DFT results

Formula, Symmetry, Case, Theory, Remark, Result
As4GaIn3, Amm2, "sulfur-for-arsenic substitution (S_As) (site 4 of 5), 1 out of 16", MACE-MPA-0 (machine-learned potential), -, energy of substitution -0.3 eV
Sn2LaBi3Pb2O12, R3, -, HSE06, doubtful: it includes the strain energy of another functional's geometry, ΔH_mix relative to SnBi2PbO6 (R3) and SnLa2PbO6 (R3) -21.35 meV per atom
Hf6Fe5Ni, C2/m, -, HSE06, -, electronic density of states near the Fermi level (within about 0.4 eV) 0.391 states/eV per atom
Cd2HgS4Zn, I-42m, -, PBEsol, -, calculated density 5.486 g/cm^3; mean nearest-neighbour (NN) spacing 2.405 Å; lattice parameter a 5.730 Å; length of lattice vector c 11.41 Å; mean interatomic distance between cadmium and its 4 nearest neighbouring atoms 2.520 Å
C2F3Sc4, -, two-dimensional structure, LDA, -, electron work function 4.4 eV
InSc3Zn2, P4/mmm, "titanium-for-scandium substitution (Ti_Sc) (8-fold site), 1 out of 12", r2SCAN, -, electronic density of states near the Fermi level (within about 0.4 eV) 0.582 states/eV per atom; spin polarisation near the Fermi level 9.67 %; max. atomic spin moment ms 1.075 μB
Cd4Mg3S6Se, Cm, "indium-for-cadmium substitution (In_Cd) (site 1 of 4), 1 out of 8", PBEsol, -, computed widest gap in the density of states around EF 1.437 eV; computed E_LUMO − E_HOMO 0.000 eV
AtLaO, -, "selenium-for-oxygen substitution (Se_O) in a sheet, 1 out of 8", HSE06, -, computed widest gap in the density of states around EF 3.992 eV; computed E_LUMO − E_HOMO 3.992 eV
AlAu, Pnma, "gallium-for-gold substitution (Ga_Au), Ga doping level: 25%", MS0, "doubtful: the cells may differ in a second way, such as a distortion that only some of them made, so their differences needn't come from the stated change", electronic density of states near the Fermi level (within about 0.4 eV) 0.261 states/eV per atom
Cu3FrS2, P-3m1, -, HSE06, -, computed widest gap in the density of states around EF 2.899 eV; computed E_LUMO − E_HOMO 2.899 eV
S3SeZr2, C2/m, "tellurium-for-selenium substitution (Te_Se), 1 out of 6", r2SCAN+rVV10, -, computed widest gap in the density of states around EF 0.732 eV; computed E_LUMO − E_HOMO 0.732 eV
(110) Mo2Ta surface, P4/mmm, 4.5 Å thick film, vdW-DF3-opt1, -, electronic density of states near the Fermi level (within about 0.2 eV) 1.222 states/eV per atom